| Crystal | Symmetry | Case | Functional | Result |
|---|---|---|---|---|
| trigonal BaSiTeO6 | P312, No. 149 | - | DFT-r2SCAN | lattice thermal conductivity in its best direction at 300 K by the Boltzmann equation in r2SCAN 10.54 W/(m K) |
| monoclinic BaTe3O8 | C2/c, No. 15 | - | DFT-r2SCAN | lattice thermal conductivity in its best direction at 300 K by the Boltzmann equation in r2SCAN 4.98 W/(m K) |
| BaMgSbF | P4/nmm | - | DFT-r2SCAN | lattice thermal conductivity in its best direction at 300 K by the Boltzmann equation in r2SCAN 4.31 W/(m K) |
| chalcopyrite SnBeAs2 | - | - | r2SCAN+rVV10 | lattice thermal conductivity in its best direction at 300 K by the Boltzmann equation in r2SCAN 26.34 W/(m K); rise in the lattice thermal conductivity in r2SCAN with dispersion forces at 300 K with one isotope of each element 6.76 % |
| delafossite CuYO2 | R-3m, No. 166 | - | DFT-r2SCAN | lattice thermal conductivity in its best direction at 300 K by the Boltzmann equation in r2SCAN 25.25 W/(m K); rise in the lattice thermal conductivity in r2SCAN at 300 K with one isotope of each element 1.69 % |
| monoclinic Ga2Cu2SeS3 | C2, No. 5 | - | DFT-r2SCAN | lattice thermal conductivity in its best direction at 300 K by the Boltzmann equation in r2SCAN 9.80 W/(m K) |
| tetragonal ordered Ga0.2Al0.8Sb | I-4, No. 82 | temperature: 300 | r2SCAN+rVV10 | lattice thermal conductivity in its best direction at 300 K by the Boltzmann equation in r2SCAN 40.59 W/(m K); mean lattice thermal conductivity with one isotope of each element at 300 K by the Boltzmann equation in r2SCAN 40.75 W/(m K); share of the heat-carrying phonons' scattering that is by four-phonon collisions at 300 K by the Boltzmann equation in r2SCAN 13.8 %; free path beyond which half of the heat is carried at 300 K by the Boltzmann equation in r2SCAN 911.1 nm; lattice thermal conductivity along a at 300 K by the Boltzmann equation in r2SCAN 40.59 W/(m K); lattice thermal conductivity along b at 300 K by the Boltzmann equation in r2SCAN 40.59 W/(m K) |
| rhombohedral ScBiS3 | R3c, No. 161 | - | r2SCAN+rVV10 | lattice thermal conductivity in its best direction at 300 K by the Boltzmann equation in r2SCAN 2.99 W/(m K) |
| beta-AlCaF5 | - | - | DFT-r2SCAN | lattice thermal conductivity in its best direction at 300 K by the Boltzmann equation in r2SCAN 3.52 W/(m K) |
| CaGeO3 wollastonite | P-1 | - | DFT-r2SCAN | lattice thermal conductivity in its best direction at 300 K by the Boltzmann equation in r2SCAN 3.05 W/(m K) |
| monoclinic GaAgTeS | Cc, No. 9 | - | DFT-r2SCAN | lattice thermal conductivity in its best direction at 300 K by the Boltzmann equation in r2SCAN 1.21 W/(m K) |
| rhombohedral AgErO2 | R-3m, No. 166 | - | DFT-r2SCAN | lattice thermal conductivity in its best direction at 300 K by the Boltzmann equation in r2SCAN 14.20 W/(m K); rise in the lattice thermal conductivity in r2SCAN at 300 K with one isotope of each element 0.98 % |
| spinel In2CdS4 | - | - | DFT-r2SCAN | lattice thermal conductivity in its best direction at 300 K by the Boltzmann equation in r2SCAN 5.84 W/(m K); rise in the lattice thermal conductivity in r2SCAN at 300 K with one isotope of each element 0.52 % |
| orthorhombic Zn3Te2Se | Imm2, No. 44 | temperature: 300 | DFT-r2SCAN | lattice thermal conductivity in its best direction at 300 K by the Boltzmann equation in r2SCAN 11.97 W/(m K); mean lattice thermal conductivity with one isotope of each element at 300 K by the Boltzmann equation in r2SCAN 11.92 W/(m K); share of the heat-carrying phonons' scattering that is by four-phonon collisions at 300 K by the Boltzmann equation in r2SCAN 14.2 %; free path beyond which half of the heat is carried at 300 K by the Boltzmann equation in r2SCAN 120.8 nm; lattice thermal conductivity along a at 300 K by the Boltzmann equation in r2SCAN 11.97 W/(m K); lattice thermal conductivity along b at 300 K by the Boltzmann equation in r2SCAN 11.17 W/(m K) |
| post-perovskite PtCaO3 | - | - | DFT-r2SCAN | lattice thermal conductivity in its best direction at 300 K by the Boltzmann equation in r2SCAN 46.63 W/(m K); rise in the lattice thermal conductivity in r2SCAN at 300 K with one isotope of each element 1.48 % |
| AgBTe2 | I-42d | - | DFT-r2SCAN | lattice thermal conductivity in its best direction at 300 K by the Boltzmann equation in r2SCAN 1.54 W/(m K) |